Calculated properties

[BLYP] Rh4PtAl5 (space group P4/mmm), neutral Al vacancy (site 3 of 3), 40-atom cell, from the pure elements (remark: doubtful: it includes the strain energy of another functional's geometry): energy of formation = 1.35 eV
[r2SCAN+D3(BJ)] YSi3 (space group I4/mmm, tetragonal), vanadium substituting for yttrium (site 2 of 2), 1 in every 8 substituted (remark: doubtful): ΔE_sub = 2.89 eV
[r2SCAN+rVV10] TiMnRuAl (space group F-43m, cubic), molybdenum substituting for manganese (Mo_Mn), 1 in every 8 substituted (remark: doubtful): total magnetic moment per cell = 22.33 Bohr magnetons
[DFT-PBEsol] K2Cu3Se4O12 (space group P-1, triclinic), neutral copper-site vacancy (V_Cu) (site 1 of 2), supercell of 42 atoms: total magnetic moment per cell = 3 Bohr magnetons, maximum local spin moment = 0.578 Bohr magnetons
[HSE06+D3] SnSSe (space group P2/m), sheet, 2 layers: energy of cleavage = 0.22 J m⁻²
[OFR2] Ti3AuC (space group Pm-3m, cubic), neutral gold interstitial (Au_i), supercell of 40 atoms: density of states N(E) averaged over approximately E_F ± 0.4 eV = 0.733 states/eV per atom
[r2SCAN+D3(BJ)-ATM] CaRh3Ga2 (space group P6/mmm, hexagonal), neutral rhodium-site vacancy (V_Rh), supercell of 36 atoms: density of states N(E) averaged over approximately E_F ± 0.4 eV = 0.516 states/eV per atom
[PBEsol+DMFT] K2H2MnOF5 (space group P21/m, monoclinic), phosphorus substituting for oxygen (P_O), 1 in every 4 substituted (remark: not the ground state): largest long-lived d-shell local moment in the paramagnetic state = 3.920 Bohr magnetons, maximum instantaneous local moment of a d shell = 3.965 Bohr magnetons
[optB88-vdW] (010)-oriented ordered AlAs0.5Sb0.5 surface (space group Pmc21, orthorhombic), 21.7 Å slab: EA = 4.04 eV
[MACE-MPA-0 (machine-learned potential)] Fe3Ge (space group Pm-3m): formation energy from the elements = -0.08 eV per atom
[DFT-HSE06] Ca2Zn3Al (space group Cm, monoclinic): density of states N(E) averaged over approximately E_F ± 0.2 eV = 0.356 states/eV per atom
[rev-vdW-DF2] (001)-oriented Ti3Rh surface (space group Cmcm, orthorhombic), 13.1 Å slab (remark: doubtful: it includes the strain energy of another functional's geometry): γ_surf = 2.24 J m⁻²